## ordered GaP₀.₅As₀.₅ (space group Ima2, #46)
vdW-DF-cx results
remark: doubtful: it includes the strain energy of another functional's geometry
energy relative to the P4̄m2 ordering: 0.851 meV atom⁻¹

## Cd2SeS (space group R3m)
SevenNet-0 (machine-learned potential) results
energy relative to the P4̄m2 ordering: 2.645 meV atom⁻¹

## Al2PSb (space group F-43m)
rSCAN results
remark: doubtful: it includes the strain energy of another functional's geometry
energy relative to the P4̄m2 ordering: 16.16 meV atom⁻¹

## ordered Sn₀.₂₅Ge₀.₇₅ (space group C2/m, #12)
GFN1-xTB (tight binding) results
energy relative to the P4̄m2 ordering: -23.11 meV atom⁻¹

## TiSi3O8 (space group P-4m2), Pmm2 order
r²SCAN results
energy relative to the P4̄m2 ordering: 0.000 meV atom⁻¹

## Mg2SSe (space group Ima2)
GGA-PBE results
energy relative to the P4̄m2 ordering: 1.147 meV atom⁻¹

## ordered Hf₀.₂₅Zr₀.₇₅O₂ (space group C2/c, #15)
HSE03 results
remark: doubtful: it includes the strain energy of another functional's geometry
energy relative to the P4̄m2 ordering: -0.239 meV atom⁻¹

## AlGaAs2 (space group F-43m)
PET-OMat-S (machine-learned potential) results
energy relative to the P4̄m2 ordering: -0.588 meV atom⁻¹